formula & symmetry & functional & remark & ΔH_f [eV/atom] \\
\hline
NaAlP2Se3S3 & P1, No. 1 & rVV10 & - & -0.60 \\
TaZrMoP3 & R3 & DFT (PBEsol) & - & -1.02 \\
P2Se5 & Fdd2, No. 43 & DFT (PBEsol) & - & 0.04 \\
Ta2RuAl3 & R-3m, No. 166 & DFT (PBEsol) & - & -0.40 \\
ordered Sc0.25In0.25Al0.5N & C2/m, No. 12 & DFT (r2SCAN) & - & -1.16 \\
Ge5C & P21, No. 4 & rMS-RPBEl & doubtful: it includes the strain energy of another functional's geometry & 0.51 \\
AgBS2 & C2/c, No. 15 & PET-OMat-S+D3(BJ) (machine-learned potential) & - & -0.31 \\
YFBr2 & P63/mmc, No. 194 & PET-MAD-S 1.6+D3(BJ) (machine-learned potential) & - & -3.09 \\